Calculated properties

α-cristobalite SiO2(101) with 4.9 Q³ silanols/nm², C atom (in a molecule with no bond to the surface; bonded to 3 H and C; one of 2 alike) of intact adsorbed Hf(MeCp)2Me(OMe), adsorbed at an areal density of 0.61/nm² by r2SCAN on r2SCAN+rVV10 geometries -> net Bader charge of the carbon atom in the ground state -0.02 e, Bader charge on core-ionised C, counting the hole's positive charge -1.10 e, Bader electrons gained by the adsorbate upon core-hole creation (overestimates the charge transfer) 0.05, highest minus lowest initial-state C 1s core-level shift (CLS) among like atoms 0.18 eV